{"formula": "Pt5Cd", "sg": "Cmmm", "xc": "PET-OMAD-S (machine-learned potential)", "lowest Γ-point phonon frequency excluding acoustic modes (imaginary reported as negative) [cm^-1]": 92.79}
{"formula": "Ca2Cd3Se4Te", "sg": "Cm", "xc": "r²SCAN", "lowest Γ-point phonon frequency excluding acoustic modes (imaginary reported as negative) [cm^-1]": 26.43}
{"formula": "ordered Sn0.25Ge0.75S", "sg": "P3m1", "xc": "r²SCAN+rVV10", "remark": "doubtful: it relaxed to a cell whose proportions differ from the given one's by over 8%", "lowest Γ-point phonon frequency excluding acoustic modes (imaginary reported as negative) [cm^-1]": 71.16}
{"formula": "Ba2SnPbO6", "sg": "C2/m", "case": "+1% [100] uniaxial strain", "xc": "MACE-MPA-0 (machine-learned potential)", "lowest Γ-point phonon frequency excluding acoustic modes (imaginary reported as negative) [cm^-1]": 30.09}